First-principles data

Calculations on BaCu2O2 (I41/amd) with TASK yield a computed offset of the lowest direct gap above the band gap from the TASK meta-GGA of 0.00 eV.